Computed values

Formula, Case, Method, Nearest Si neighbour distance from the Ta solute [angstrom], Nearest W neighbour distance from the Ta solute [angstrom], Bader charge of solute Ta [e], Tantalum solute atomic volume from Voronoi analysis [Å³]
Ta substituting for W at the (114)[1-10] symmetric tilt grain boundary in C11b WSi2, "most stable site, one solute atom per 0.82 nm²", r2SCAN, 2.57, 3.00, 1.00, 14.7